Calculated properties

Pd_2 on clean InP(110), putative global minimum, including any reaction with the surface by rev-vdW-DF2 (remark: the same calculation in r2SCAN+rVV10 missed its lab check; an atom lies within the surface; includes the cost of raising sunken adatoms to the surface; it reacts with the surface, and a lower structure may well be missing) → binding energy per atom relative to isolated adatoms (positive = bound) 0.19 eV
Sn_5 supported on β-Si₃N₄ (101̄0) with 4.5 NH₂ per nm² and 4.5 NH per nm², minimum-energy configuration found, non-reacted with the surface by r2SCAN+rVV10 (remark: this method missed its lab check; may include a change of the surface itself) → binding energy per atom relative to isolated adatoms (positive = bound) 1.36 eV, detachment energy of one atom to an isolated adatom 2.00 eV